DFT results

At the WC level, Ca$_{3}$Al$_{3}$Sn$_{2}$NbO$_{14}$ [P321] shows a theoretical smallest direct gap of 3.094 eV.
According to r2SCAN+D4, In$_{2}$Al$_{4}$PSb$_{5}$ [P3m1] (remark: doubtful: the gap is so narrow that the bands may be crossed or inverted) has a theoretical smallest direct gap of 0.051 eV.
At the HSE12s level, KLi$_{2}$AcBi$_{2}$ [P-3m1] shows a theoretical smallest direct gap of 1.316 eV.
At the DFT-HSE06 level, Sn2As2Te5 [P-3m1] (remark: doubtful) shows a theoretical smallest direct gap of 0.287 eV.